Simulation summary

According to MACE-MPA-0 (machine-learned potential), AlO4Ru [#14] (remark: without LO-TO splitting) has an ω_max(Γ) of 641 cm-1.